Computed values

PBEsol gives S randomly substituted for Rh in Rh (Fm-3m) (5.8 per 100 lattice sites) (remark: many defects may have changed form on relaxing) an RMS atomic displacement from lattice sites of 0.18 Å and an ε_max, largest principal strain against the volume-matched perfect crystal, in any cell, ±2 pp of 0.4 %.
PBEsol with a finer k-mesh on r2SCAN+rVV10 geometries predicts that a slab of Pca2_1 Hf0.5Zr0.5O2(001) in contact on both sides with the Si face of short-circuited CoSi2(001) electrodes (8 cation planes thick, ordered alloy, fluorite-type CoSi2 strained to fit the film, abrupt single-domain model, polarization counted from cubic fluorite, with 1/2 H added for each outermost cation at its top interface, at the top electrode) (remark: the same calculation in r2SCAN+rVV10 missed its lab check; the electrode is strained by up to 5.1%; includes any change in the interface's bonding) has an electron barrier change ΔΦ_n upon polarization switching (away from the electrode minus toward it) of 0.25 eV.